When MgCdPb2O4 (space group P4mm, no. 99) is calculated with SCAN, the theoretical direct gap Eg,dir is 1.868 eV.
We ran GGA-PBEsol on rutile SnO2 (-2.4% (110) biaxial strain) and found that its theoretical direct gap Eg,dir is 1.478 eV. Experimentally, unstrained SnO2 (P42/mnm) has a band gap of 3.5 eV (approximate).